Computed values

* GaSe [P-6m2]: HSE06@PBE theoretical smallest direct gap 1.522 eV; vs measured: smallest direct gap 2.03 eV (ε, single crystal, optical absorption)
* BaLuV2O6 [Cmmm, #65]: PBE+U formation energy -3.0 eV per atom
* In4Se3S [P3m1]: r²SCAN theoretical smallest direct gap 0.867 eV
* InAuPdSn [P3m1, #156], at the lattice parameters of InAuNiSn: GGA-PBEsol mean distance to the nearest neighbour 2.640 Å, mean distance from the Pd site to its 8 nearest neighbours 2.659 Å
* TaW [Cmmm], -1.2% biaxial strain in the (100) plane: EAM (force field) volume 17 Å³ per atom
* orthorhombic BaBr2 [Pnma]: GGA-PBEsol electron effective mass 0.65 electron masses
* 2H-tin disulfide, -1.2% uniaxial deformation along [1-100]: PBE+D3(BJ) energy relative to the unstrained cell 1.172 meV/atom, uniaxial stress, positive in tension -1.394 GPa
* InB7N8 [Cmm2, #35], under 2 GPa: optB86b-vdW theoretical band gap 2.4 eV
* hafnium germanate [I-4m2, #119]: GW (G₀W₀@PBE) theoretical band gap 5.2 eV
* YPaO4 [I4_1/amd, #141]: GGA-PBEsol hole mass (harmonic mean over directions) 1.137 m_e, shear modulus (Hill average) 89.22 GPa, Young's modulus (Hill average) 234.4 GPa, elastic constant C11 399.1 GPa, elastic constant C12 105.3 GPa
* ordered GaAs0.5Sb0.5 [Pmm2, #25]: LAK theoretical band gap 0.7 eV; vs measured: GaAs0.5Sb0.5 (alloy, F-43m): band gap 0.81 eV
* PdCo2Pt3Ni2 [P4mm, #99]: GGA-PBEsol magnetic moment 0.8 μB per atom
* MoReS2Te2 [Imm2, #44]: GGA-PBEsol density of states within about 0.4 eV of the Fermi level 0.421 states/eV per atom
* BaAl2TiO6 [R32, #155]: GGA-PBEsol (remark: doubtful) hole mass (harmonic mean over directions) 0.969 m_e
* Sc2AlN3 [P-3m1]: GGA-PBE volume 11 Å³ per atom
* TiSn3S8 [R-3m, #166]: PW91 electron effective mass 0.60 electron masses
* MgTi2O4 [Fd-3m, #227], (001) biaxial strain, ε_∥ = -2.4%, ε_⊥ = 0: PET-OMat-S (machine-learned potential) energy relative to the unstrained cell 14.13 meV/atom, mean in-plane stress, positive in tension -8.713 GPa
* Sr2BiNbO6 [Amm2]: r²SCAN electron effective mass 0.84 electron masses
* CoNiSi4 [P4/mmm, #123], under biaxial strain of -2.4% in the (001) plane: revPBE volume 13 Å³ per atom
* InAlSb2 [R3m], on the lattice of GaAlSb2: GGA-PBE elastic constant C33 107.9 GPa, elastic constant C44 20.60 GPa, Poisson's ratio (Hill average) 0.338, longitudinal speed of sound in a polycrystal 4.269 km/s, transverse speed of sound in a polycrystal 2.114 km/s, elastic Debye temperature 227.0 K
* rubidium graphite [Fddd, #70], ε = -2.25% along [010], all other strain components zero: r²SCAN (remark: doubtful) density of states within about 0.4 eV of the Fermi level 0.173 states/eV per atom
* ordered InSe0.5S0.5 [R3m, #160], +3.38% shear deformation between [1-100] and [0001]: PBE+D3(BJ) theoretical band gap 0.5 eV
* ScInO3 [R32, #155], ordered R32 structure with 88% unlike-atom pairs: MACE-MPA-0 (machine-learned potential) bulk modulus 164 GPa
* copper [Fm-3m, #225]: GGA-PBE lattice constant a 3.640 Å, density 8.754 g/cm³, mean distance to the nearest neighbour 2.574 Å; vs measured: a = 3.62 Å (fcc, 300 K), density 8.9 g/cm³ (fcc, 298 K)